compound & symmetry & method & average volume per atom [Å3/atom] \\
\hline
tetragonal Zn$_4$HgO$_5$ & I4/m & SevenNet-0 (machine-learned potential) & 11.3 \\